Simulation summary

alpha-arsenic(III) selenide, Sb substitutional on As (Sb(As)), 4e position, CN = 3 (Se), average neighbour distance 2.43 Å by hybrid DFT (HSE06) → single stable charge state of the dopant 0.00 e
CuAu-ordered GaAlAs2 (P-4m2), Er on Ga's site, an ordered alloy by DD-RSH-CAM → single stable charge state of the dopant 0.00 e
3R-molybdenum(IV) sulfide, O substitutional on S (O(S)), 3a site, CN = 3 (Mo), d_avg = 2.40 Å by DD-RSH-CAM → single stable charge state of the dopant 0.00 e
YAl3N4 (Cm), Ga substitutional on Al (Ga(Al)), alloy with ordered site occupancy, 2a crystallographic site with 4 adjacent nitrogen atoms, 1.96 Å away on average by r²SCAN with HSE06 band edges (remark: a lower state may be missing) → single stable charge state of the dopant 0.00 e
Ta3N5 (Cmcm), interstitial Ar by DD-RSH-CAM (remark: a lower state may be missing; this method missed its lab check) → single stable charge state of the dopant 0.00 e
2H-MoSe2 (P63/mmc), O on Se's site by r²SCAN+rVV10 with HSE06 band edges → single stable charge state of the dopant 0.00 e
t-tellurium, O interstitial (O(i)) by DD-RSH-CAM (remark: a further charge may be stable; a lower state may be missing; this method missed its lab check) → single stable charge state of the dopant 0.00 e
cubic aluminum antimonide, As substitutional on Sb (As(Sb)) by hybrid DFT (HSE06) → single stable charge state of the dopant 0.00 e
zinc-blende gallium antimonide (F-43m), P substitutional on Sb (P(Sb)) by r²SCAN+rVV10 with HSE06 band edges → single stable charge state of the dopant 0.00 e
cubic BAs (F-43m), Al on B's site by DD-RSH-CAM → single stable charge state of the dopant 0.00 e
bixbyite yttrium(III) oxide, Sc substitutional on Y (Sc(Y)), 8a site, CN = 6 (O), d_avg = 2.28 Å by r²SCAN with HSE06 band edges → single stable charge state of the dopant 0.00 e
zinc-blende AlP (F-43m), As on P's site by hybrid DFT (HSE06) → single stable charge state of the dopant 0.00 e
zinc-blende BP (F-43m), interstitial O by r²SCAN with HSE06 band edges (remark: a further charge may be stable; a lower state may be missing) → single stable charge state of the dopant 0.00 e
tungstenite (tungsten disulphide) (P6_3/mmc), Se substitutional on S (Se(S)) by DD-RSH-CAM → single stable charge state of the dopant 0.00 e
ordered Ge0.25Si0.75 (P-4m2), Pb substitutional on Si (Pb(Si)), ordered alloy, host site 2g (neighbors: 2 × Si, 2 × Ge, ⟨d⟩ = 2.38 Å) by DD-RSH-CAM (remark: this method missed its lab check) → single stable charge state of the dopant 0.00 e
2H-molybdenum ditelluride (P6_3/mmc), W substitutional on Mo (W(Mo)) by DD-RSH-CAM (remark: a further charge may be stable) → single stable charge state of the dopant 0.00 e
2H-tungsten diselenide (P6_3/mmc), Ar interstitial (Ar(i)) by hybrid DFT (HSE06) (remark: a lower state may be missing; this method missed its lab check) → single stable charge state of the dopant 0.00 e
rhombohedral Sb2Te3 (R-3m), B on Sb's site by hybrid DFT (HSE06) (remark: a further charge may be stable; this method missed its lab check) → single stable charge state of the dopant 0.00 e
zinc-blende indium(III) antimonide, As substitutional on Sb (As(Sb)) by hybrid DFT (HSE06) (remark: this method missed its lab check) → single stable charge state of the dopant 0.00 e
zinc-blende indium(III) arsenide, Bi substitutional on As (Bi(As)) by hybrid DFT (HSE06) (remark: this method missed its lab check) → single stable charge state of the dopant 0.00 e
ordered In0.75Al0.25As (P-43m), B substitutional on In (B(In)), chemically ordered alloy by DD-RSH-CAM → single stable charge state of the dopant 0.00 e
tetragonal lead titanium oxide, Mg substitutional on Pb (Mg(Pb)) by r²SCAN with HSE06 band edges → single stable charge state of the dopant 0.00 e
γ-InSe (R3m), O on Se's site, on the 3a site with 3 In neighbours at a mean 2.65 Å by r²SCAN+rVV10 with HSE06 band edges → single stable charge state of the dopant 0.00 e
α-germanium monotelluride (R3m), S substitutional on Te (S(Te)) by r²SCAN+rVV10 with HSE06 band edges (remark: this method missed its lab check) → single stable charge state of the dopant 0.00 e
α-stannous oxide (P4/nmm), Fe substitutional on Sn (Fe(Sn)) by DD-RSH-CAM (remark: this method missed its lab check) → single stable charge state of the dopant 0.00 e
α-germanium, Pd interstitial (Pd(i)) by DD-RSH-CAM (remark: a lower state may be missing; a further charge may be stable; this method missed its lab check) → single stable charge state of the dopant 0.00 e
cubic gallium(III) arsenide, In substitutional on Ga (In(Ga)) by r²SCAN with HSE06 band edges → single stable charge state of the dopant 0.00 e
beta-molybdenum disilicide (P6_222), N interstitial (N(i)) by r²SCAN with HSE06 band edges (remark: a lower state may be missing; a further charge may be stable; this method missed its lab check) → single stable charge state of the dopant -1 e
wurtzite InN (P63mc), La on In's site by hybrid DFT (HSE06) (remark: this method missed its lab check) → single stable charge state of the dopant 0.00 e
zinc-blende GeSi (F-43m), Sn on Ge's site by hybrid DFT (HSE06) → single stable charge state of the dopant 0.00 e
silicon-I, Pd interstitial (Pd(i)) by DD-RSH-CAM (remark: a lower state may be missing; a further charge may be stable; this method missed its lab check) → single stable charge state of the dopant 0.00 e
zinc-blende gallium(III) phosphide (F-43m), In substitutional on Ga (In(Ga)) by r²SCAN with HSE06 band edges → single stable charge state of the dopant 0.00 e